mBJ predicts that silver bismuth oxide (AgBi<sub>3</sub>O<sub>6</sub>) (space group P2/m) has a computed E<sub>gap</sub> of 1.13 eV. HSE gives LaSiNbO<sub>6</sub> (space group P-31c) an average electron effective mass of 1.35 m₀. GGA-PBEsol gives SbO<sub>2</sub> (space group I4<sub>1</sub>/amd) a computed E<sub>gap</sub> of 0.00 eV. Measurements on SbO2 (phase not stated) find an optical gap of 2.95 eV (UV spectroscopy). r²SCAN gives lanthanum aluminum germanide (La<sub>3</sub>Al<sub>4</sub>Ge<sub>2</sub>) (space group C2/m) a mean atomic volume of 24.3 Å3/atom. HSE12 gives WV<sub>2</sub>S<sub>2</sub>Se<sub>4</sub> (space group P3m1) (ferromagnetic configuration) a highest spin magnetic moment among all atomic sites of 1.354 μB. HISS predicts that C<sub>5</sub>H<sub>5</sub>NTe<sub>3</sub> (space group P-1) has a computed E<sub>gap</sub> of 0.80 eV. DFT-LDA gives ordered In<sub>0.4</sub>Ga<sub>0.6</sub>P<sub>0.8</sub>Sb<sub>0.2</sub> (space group Cm) (-2.4% uniaxial strain parallel to [010]) a computed E<sub>gap</sub> of 0.44 eV. r²SCAN predicts that La2Ni3 (space group Cmce) (+2% uniaxial strain along [001], other dimensions held) has a mean nearest-neighbour (NN) spacing of 2.660 Å, a smallest first-neighbour distance of nickel of 2.482 Å and a distance from Ni to its farthest first-shell neighbor of 2.521 Å. HLE17 gives C<sub>2</sub>H<sub>6</sub>Hg (space group P2<sub>1</sub>/c) (at a pressure of 1 GPa) an average electron effective mass of 0.84 m₀. EAM (force field) gives intermetallic Pt<sub>5</sub>Al<sub>3</sub> (space group Cmmm) (remark: doubtful: it relaxed to a cell whose proportions differ from the given one's by over 8%) a mean atomic volume of 15.1 Å3/atom. HSE gives α′-Ga<sub>2</sub>S<sub>3</sub> (space group Cc) ([001]–[010] shear strain: +3.38%) a mean nearest-neighbour (NN) spacing of 2.245 Å, a smallest first-neighbour distance of sulfur of 2.197 Å and a distance from S to its farthest first-shell neighbor of 2.343 Å. PBE0 predicts that Ca3MgS4 (space group Cmmm) has a strong-absorption onset (α = 10 μm⁻¹) of 5.285 eV, a 589 nm reflectivity of 13.24 %, a n(589 nm) of 2.144, a k (589 nm) of 0.000, a n(193 nm) of 2.858 and a k (193 nm) of 1.230.